Calculated properties

revTPSS run on HfVO4 (space group Pmn21) (remark: doubtful: differences from other cells or methods may come from unequal k-meshes, smearings or other settings) finished: spin polarisation near the Fermi level = 95.74 %
GGA-PBE run on PbCdS2 (space group P3m1), on the lattice of PbCdSe2 finished: calculated band gap = 1.2 eV
r²SCAN run on ordered Ge0.25Si0.75O2 (space group Fmm2), at 6 GPa finished: calculated smallest direct gap = 5.674 eV
GFN1-xTB (tight binding) run on ordered WS1.75Se0.25 (space group P3m1) finished: calculated band gap = 1.2 eV
optB88-vdW run on Ba2LaAg3O7 (space group Pmmm) (remark: doubtful: it includes the strain energy of another functional's geometry) finished: formation energy = -1.8 eV per atom
PBE+rVV10L run on SnSeTe (space group P3m1), at 2 GPa finished: density of states at the Fermi level = 0.513 states/eV per atom, mean Fermi velocity = 6.711 10⁵ m/s
PBEsol+D3 run on ordered Mg0.5Zn0.5Cl2 (space group P2/m) finished: volume = 21 Å³ per atom
GGA-PBE run on Na3MgYSe4 (space group P-43m) finished: mean electron effective mass = 0.48 electron masses